diamond cubic silicon [Fd-3m], C–Sb defect pair (C_i–Sb_Si), net spin 1 μB at charge 0 and 0 μB at charge -1; HISS; configuration-coordinate difference ΔQ between the q = 0 and q = -1 equilibrium geometries 3.82 amu^½ Å; largest single-atom relaxation between charge states 0 and -1 0.31 Å
Mn_5 cluster on the clean MgO(100) surface, unreacted with the surface; r2SCAN+rVV10 (remark: this method missed its lab check); ΔE(upright or heaped − flat-lying) -0.86 eV
α-Ga2O3 (R-3c) doped with Si on 6.25% of the Ga sites (2.6×10²¹ cm⁻³), periodic array of neutral dopants, at the undoped r2SCAN lattice, no spin-orbit coupling; LAK on r2SCAN geometries (remark: the same calculation in HSE06 missed its lab check); computed energy gap change of the dopant-free host with an equal number of excess electrons in a homogeneous neutralizing background -0.030 eV; optical effective mass of the undoped host with the same number of electrons added in a jellium background 0.532 m0; bare free-carrier plasmon energy of the impurity-free host with the same number of added electrons in jellium 2.59 eV
(10-10)-oriented AlN whose outermost Al atoms each carry one OH and whose outermost N atoms each carry one H, W atom (bonded to 6 F, and to O of the surface) of intact adsorbed WF6, coverage 1.08 per nm²; r2SCAN on r2SCAN+rVV10 geometries (remark: the surface is metastable, as it has a lower form; partly dissociated, with a bond stretched by over 18%; at best metastable, as a reacted form is lower; a bond of the surface opens); W Bader charge (ground state) 3.30 e
amorphous In-Ga-Zn oxide (In:Ga:Zn = 2:1:3), O atom (neighbours In at 2.15 Å (which has 6 O), In at 2.18 Å (6 O), In at 2.22 Å (6 O), In at 2.28 Å (5 O)), defect-free, quenched sample 3, 1 eV broadening, energy scale calibrated to ZnO's measured peak; r2SCAN with a full core hole (remark: not checked against measurements; a learned potential made the glass); σ_peak (O K-edge absorption, 1st of 5 peaks) 1.02 Mb; O K-edge absorption cross section at the 2nd of 5 peaks 0.94 Mb; O K-edge XANES intensity at the top of peak 3 of 5 (as a cross section) 0.65 Mb; cross section at the 4th of 5 maxima in the O K-edge XANES 0.64 Mb; cross section at the 5th of 5 maxima in the O K-edge XANES 0.42 Mb
alpha-quartz silicon dioxide, Zr–Ga defect pair (ZrSi–GaSi), net spin 2 μB at charge +1 and 1 μB at charge 0, in a metastable form at charge +1; HISS (remark: the same atoms are lower as another defect); configuration-coordinate difference ΔQ between the q = +1 and q = 0 equilibrium geometries 3.49 amu^½ Å; largest single-atom relaxation between charge states +1 and 0 0.31 Å
cassiterite (stannic oxide), Sb–Ga defect pair (SbSn–GaSn), charge +1, spin 1/2, about Cs symmetry, nucleus: Sn with 6 O at 2.03 to 2.21 Å, 2.21 Å from the atom with the most spin; hybrid DFT (HSE06) (remark: the isotropic part lacks core polarization); isotropic ¹¹⁹Sn hyperfine coupling constant A_iso 96.5 MHz; ¹¹⁹Sn dipolar hyperfine coupling T (A∥ = a_iso + 2T) 5.93 MHz
Cu solutes at the coherent Σ3 (112) twin, tilt axis [1-10], in bcc W, substituting for W, 1.36 solute atoms per nm²; LAK + Landauer transport (remark: the same calculation in r2SCAN missed its lab check on pure metals' clean boundaries; the functionals differ widely on the added resistance; may not be converged); additional specific resistance due to the solute 0.24 fΩ m²; RA product 1.35 fΩ m²; mean probability of electron backscattering at the interface 49.7 %; Landauer conductance per unit area 0.3678 ×10¹⁵ S/m²
zinc-blende SiGe [F-43m], H–vacancy defect pair (H_i–V_Si), an ordered alloy, net spin 2 μB at charge -1 and 1 μB at charge -2; DD-r2SCAN (remark: the spin is unsure; such values missed their lab check); E_rel (q = -1, from the q = -2 geometry) 0.16 eV; Huang–Rhys factor S for relaxation in charge state -1 from the geometry of charge state -2 11; effective harmonic phonon energy of the q = -1 potential energy curve in the -1/-2 configuration coordinate diagram 14 meV; E_rel (q = -2, from the q = -1 geometry) 0.15 eV; Huang–Rhys factor S for relaxation in charge state -2 from the geometry of charge state -1 10; effective harmonic phonon energy of the q = -2 potential energy curve in the -1/-2 configuration coordinate diagram 14 meV
β-Si3N4(0001) with 6.0 NH2 and 6.0 NH per nm², band of the symmetric Si-Cl stretch of Cl bonded to Si (mixed with the skeletal bend at SiH bonded to two Cl and N; one mode per cell) at the reacting site after the step N-H* + SiHCl3 → N-SiHCl2* + HCl, 1.5 nm² cell; rev-vdW-DF2 (remark: such values missed their lab check in r2SCAN+rVV10; the product may have lower forms; less sure, as it couples to atoms that were held); vibrational frequency in the harmonic approximation 486 cm^-1
Ge(100)-(2×1), with one OH and one H on each dimer, and every OH on the same side of the row, surface Ge atom (bonded to 3 Ge, and to C of the adsorbate; 1.5 Å below the adsorbate-free surface's top heavy atom) beside reacted ZnEt2 (split into C2H6OZn (with OH from the slab, on O) and C2H5 (on Ge)), coverage 0.78 per nm²; PBEsol ΔSCF on r2SCAN+rVV10 geometries (remark: its lab check passed, but had no case like this; a 3p hole stands in for the 3d one; other products may be lower); EB(Ge 3d5/2) (adsorbate-free surface E_vac = 0, calibrated to one experimental line) 33.94 eV; binding energy offset of the germanium 3d5/2 photoemission peak from the substrate's own peak 0.06 eV
amorphous indium gallium zinc oxide with an atomic ratio of In:Ga:Zn = 1:1:4, O atom (bonded to 1 Ga and 2 Zn; to 1 Ga and 3 Zn without the defect; 3.79 Å from the defect) at interstitial H (charge -1; as a hydroxyl; nearest metals Ga at 2.5 Å, Zn at 2.6 Å, Zn at 2.6 Å, Zn at 2.9 Å and Ga at 2.9 Å); DFT (r2SCAN) (remark: such values missed their lab check; a learned potential made the glass; it may ionize in a larger cell; metals trap two of the electrons, and in HSE06 such forms are almost never as stable as charge +1); electric quadrupole coupling constant C_Q of the O-17 nucleus -3.60 MHz; quadrupolar asymmetry parameter ηQ 0.88
regular Si–O bond near the SiO2/GaN interface on the polar faces, 1.3 Å into the amorphous SiO2 from interface 1, the Ga face, (0001), of GaN against SiO2, total charge 0, reaction: among the atoms of Si-O + HCl, a step that breaks O-H and forms O-H; HISS (remark: one path at one site in one model; a more direct path may be much lower; not checked against measurements); forward energy barrier 1.11 eV; backward barrier 1.37 eV
monoclinic hafnia [P21/c], Cu–Ba defect pair (Cu_i–Ba_Hf), charge 0, spin 1/2, about C1 symmetry, nucleus: Hf with 7 O at 2.05 to 2.30 Å, 3.8 Å from the atom with the most spin; DD-PBE0 on HSE06 geometries (remark: hardly checked against measurements for such a metal; the isotropic part lacks core polarization); isotropic hyperfine coupling constant of ¹⁷⁷Hf 5.41 MHz; ¹⁷⁷Hf dipolar HFC A_dip (A∥ = A_iso + 2A_dip) 1.03 MHz
Ru_Al at the Al-terminated θ-CuAl2(001)/O-terminated α-quartz SiO2(0001) coincidence interface, one solute atom per 1.08 nm², matched at 3:5 surface cells, rotated by 15°, SiO2 strained by 3.5% and -0.4%; DFT (PBEsol) (remark: not checked against measurements; an idealized interface, with no sites tried inside the SiO2; the partner has distorted; a lower, rearranged form isn't counted; may depend strongly on the coverage; the solute relaxes over 1 Å off that site); lowest segregation energy, referenced to a substitutional site in bulk CuAl2 (negative values favour segregation) -0.67 eV
Mg-for-Mo substitution in amorphous MoN, mean over sites; DFT (r2SCAN) (remark: not checked against measurements; a learned potential made the glass; other atoms move most in some hops; sites were chosen for an easy hop of the host's atom); vacancy-mediated migration barrier into an adjacent Mo vacancy 0.44 eV